Calculated properties

crystal & space group & system & experimental value & functional & result \\
\hline
hexagonal GdIr5 & No. 191 & - & - & r²SCAN & mass density 17.91 g/cm^3; ΔE vs. competing phases 125 meV/atom; cohesive energy of the solid 6.90 eV per atom; electronic density of states at the Fermi level N(EF) 1.22 per eV per atom \\
CaLaNi4Zn6 & P6/mmm & no spin & - & r²SCAN & mass density 7.09 g/cm^3; cohesive energy of the solid 3.11 eV per atom; electronic density of states at the Fermi level N(EF) 0.559 per eV per atom \\
orthorhombic CoFeAlO4 & No. 74 & - & - & PBE+U & mass density 4.69 g/cm^3 \\
orthorhombic YRhGa & No. 62 & - & - & r²SCAN & mass density 7.69 g/cm^3; cohesive energy of the solid 5.08 eV per atom; electronic density of states at the Fermi level N(EF) 0.57 per eV per atom \\
Hf2NbRe3 & Amm2 & - & - & r²SCAN & mass density 15.72 g/cm^3; cohesive energy of the solid 7.34 eV per atom; electronic density of states at the Fermi level N(EF) 0.538 per eV per atom \\
Mn2RuBr7 & C2/m & - & - & r2SCAN+U+rVV10 & mass density 4.72 g/cm^3; ΔE vs. competing phases 31 meV/atom \\
triclinic PSOF7 & No. 2 & nonmagnetic calculation & - & r2SCAN+D4 & mass density 2.40 g/cm^3 \\
orthorhombic Ta3Nb2B6 & No. 38 & - & - & PBE & mass density 11.09 g/cm^3; ΔE vs. competing phases 0 meV/atom; cohesive energy of the solid 7.70 eV per atom; electronic density of states at the Fermi level N(EF) 0.26 per eV per atom \\
rhombohedral BVO & No. 146 & - & BiVO4 (pucherite, Pbcn): density = 6.69 g/cm³ & PBE & mass density 3.53 g/cm^3; ΔE vs. competing phases 132 meV/atom; cohesive energy of the solid 5.25 eV per atom \\
AgNiF3 & P63/mmc & - & - & PBE & mass density 5.35 g/cm^3; ΔE vs. competing phases 113 meV/atom; cohesive energy of the solid 3.44 eV per atom \\
monoclinic ordered Ga0.6Al0.4As & No. 8 & - & - & r²SCAN & mass density 4.64 g/cm^3; ΔE vs. competing phases 3 meV/atom; cohesive energy of the solid 3.53 eV per atom \\
KAgPtF6 & P312 & - & - & r²SCAN & mass density 4.78 g/cm^3; cohesive energy of the solid 3.52 eV per atom \\
tetragonal LaTeBr & No. 129 & - & - & r2SCAN+D4 & mass density 6.25 g/cm^3; ΔE vs. competing phases 29 meV/atom \\
monoclinic YSiTe3 & No. 14 & - & - & r2SCAN+rVV10 & mass density 5.50 g/cm^3; cohesive energy of the solid 4.21 eV per atom \\
Mn5N3 & I4/mmm & - & - & r²SCAN & mass density 6.13 g/cm^3; cohesive energy of the solid 4.32 eV per atom; electronic density of states at the Fermi level N(EF) 0.307 per eV per atom \\
TlOH & P-3m1 & - & TlOH (phase not stated): density = 7.4 g/cm³ & rev-vdW-DF2 & mass density 6.83 g/cm^3; ΔE vs. competing phases 39 meV/atom \\